DFT results

According to HISS+SOC, the (010) facet of F6Ge2Pb [C2/m] (t_film = 6.9 Å) (remark: doubtful: the cells may differ in a second way, such as a distortion that only some of them made, so their differences needn't come from the stated change) has a valence band maximum below the vacuum level of 8.06 eV. At the r2SCAN level, the Sn_Ga defect (6-fold site) in intermetallic LaNiGa3 [I4mm] (1/15 substitution) shows an a-axis lattice constant of 4.309 Å, a unit-cell edge length c of 10.26 Å, an average nearest-neighbor distance at the 2-coordinate dopant site of 2.504 Å and a volume change per atom of 1.687 %. At the optB88-vdW level, the V_Ba[0] defect (site 2 of 2) in Ba3ScBi2O9 (barium scandium bismuth oxide) [P-3m1] (vs. pure elements, 30 atoms/cell) (remark: doubtful: it includes the strain energy of another functional's geometry) shows a formation enthalpy of 7.43 eV. According to r2SCAN+D3(BJ), ordered Hf0.6Ti0.4Se2 [P-3m1] has a computed ε(lowest unoccupied) − ε(highest occupied) of 0.175 eV. According to r2SCAN, In3Se4 (indium selenide) [Fd-3m] has a bulk modulus B0 of 53 GPa. According to r2SCAN, MgIn2SnO6 (magnesium indium tin oxide) [R3] has an a-axis lattice constant of 5.388 Å, a unit-cell edge length c of 14.31 Å, a volumetric mass density of 6.492 g/cm^3, an average nearest-neighbor distance of 2.067 Å and an average distance from In to its 6 nearest neighbors of 2.200 Å. According to PBEsol, the (110) facet of intermetallic NiCuAl2 [P4/mmm] (t_film = 8.2 Å) has a work function φ of 4.69 eV. At the HSE06 level, the (110) facet of intermetallic Ti5MnRh4 [P4/mmm] (t_film = 8.4 Å) shows a work function φ of 4.46 eV. At the r2SCAN+D3(BJ)-ATM+SOC level, La2Cu2Al5Ga [Amm2] shows a computed bandgap energy of 0.00 eV. According to PBEsol+DMFT, the (110) facet of intermetallic Hf2VPt [P4/mmm] (t_film = 9.2 Å) has a computed bandgap energy of 0.00 eV. At the HSE12 level, the (110) facet of intermetallic MnCo4 [I4/m] (t_film = 11.6 Å) shows a net magnetic moment μ of 2.36 μ_B/atom. At the HSE06+D3(BJ) level, the Ta_V defect in 1T-S2V [P-3m1] (1/9 substitution) shows a density of states within about 0.4 eV of the Fermi energy of 0.105 states/eV per atom, a spin polarisation near the Fermi level of 80.29 %, a total spin moment per cell of 9.004 μ_B and a maximum local spin moment of 1.284 μ_B. According to r2SCAN-L, Mg5Au3 [I4/mcm] (remark: doubtful: it includes the strain energy of another functional's geometry) has a ΔEf of -0.47 eV atom⁻¹. According to r2SCAN, the (100) facet of intermetallic Y2Zn2Al [P4/mbm] (t_film = 10.4 Å) has a work function φ of 2.97 eV. According to AM05, the V_F[0] defect (4-fold site) in BaSr2ZnF8 (barium strontium zinc fluoride) [P2/m] (calculated in a cell of 36 atoms) (remark: doubtful) has a total spin moment per cell of 0.000 μ_B and a maximum local spin moment of 0.000 μ_B. According to PBEsol, AgGaS2O8 [C2/m] has an average volume per atom of 12.5 Å^3/atom.